Calculated properties

compound; system; theory; remark; result
freestanding Hf₀.₅Zr₀.₅O₂ membrane with (100) faces and 6 cation layers, derived from the polar oIII polymorph (Pca2_1); polar axis ∥ c, Hf–Zr alternating planes, 1×2 cell, bare, 2 Sm on Hf and 1 V_O per 51 Å² cell, dopants at the outermost cation layer of the lower-vacuum-level face (as found before doping); r2SCAN on r2SCAN+rVV10 geometries; "not checked against measurements; the doped film is only metastable"; "energy of solution of Sm from cubic bixbyite Sm₂O₃, releasing monoclinic HfO₂ 0.033 eV per Sm; Δ(ΔE_vac) on doping (higher minus lower vacuum-level face of the undoped film) 1.36 eV"
freestanding ZrO₂ membrane with (1̄11) faces and 6 cation layers, derived from the monoclinic P21/c polymorph; samarium doping in the outermost cation plane, 2 Sm in place of Zr plus 1 O vacancy per 44 Å², bare surfaces; LDA on r2SCAN+rVV10 geometries; not checked against measurements; "energy of solution of Sm from cubic bixbyite Sm₂O₃, releasing monoclinic ZrO₂ -0.506 eV per Sm; doping-induced change in the vacuum level difference (dopant-side surface minus opposite surface) -1.13 eV"